Calculated properties

HSE06 gives an O vacancy holding one H (charge 0; as H on metal; the missing O was bonded to 1 In and 3 Zn; nearest metals Zn at 1.8 Å, Zn at 2.3 Å, Zn at 2.3 Å, In at 3.1 Å and Zn at 3.6 Å) in amorphous oxide with a metal composition of In:Ga:Zn = 2:1:2 (remark: not checked against measurements; a learned potential made the glass) an energy relative to the average of the two neighboring charge states (positive if this form is never stable) of 1.54 eV.